[PBEsol on r2SCAN+rVV10 geometries] a shorted capacitor of polar (Pca21) Hf0.5Zr0.5O2 (001) between Mo(110) electrodes, 8 cation planes thick, ordered alloy, bcc Mo strained to fit the film, abrupt single-domain model, polarization counted from cubic fluorite, with Ti in place of all the outermost cations at its top interface, at the top electrode (remark: the same calculation in r2SCAN+rVV10 missed its lab check; includes any change in the interface's bonding): ΔΦB for electrons (P away from electrode − P toward electrode) = -0.62 eV
[RPBE on r2SCAN+rVV10 geometries] short-circuited capacitor of tetragonal P4mm KNbO₃(001) with Ir-terminated IrAl(001) electrodes, monodomain ferroelectric of 17 cation planes with NbO₂ terminations, CsCl-type IrAl epitaxially strained to it, atomically sharp interfaces (remark: the same calculation in r2SCAN+rVV10 missed its lab check; the electrode is strained by up to 6.1%; sensitive to the k-mesh; carriers spilled into the film in r2SCAN+rVV10, so barriers and fields reflect a pinned band edge, not the interface; includes any change in the interface's bonding): ΔΦB for electrons (P away from electrode − P toward electrode) = 0.58 eV